Task: estimate the r2SCAN+rVV10 result for the etch step (*O)2SiF2 + ClF3(g) → (*O)SiF3 + *OClF2 (ClF3 breaking the Si-O back bond; once the site has reacted with 1 HF) on amorphous SiO2 with a surface OH density of 4.1 nm⁻² (at the Si atom initially bonded to two F (1.57, 1.58 Å) and two O (1.60, 1.61 Å), 1.61 Å bond cleaved, 1.45 nm² surface cell) (remark: one patch of a glass that a learned potential made; one site of one small amorphous model; the surface is metastable, as it has a lower form).
Answer: Si-F distance at the transition state (a bond that the reaction forms) 1.70 Å, O-Cl distance at the transition state (a bond that the reaction forms) 2.73 Å, fluorine–chlorine separation in the transition state for the bond that breaks 2.51 angstrom and silicon–oxygen separation in the transition state for the bond that breaks 1.69 angstrom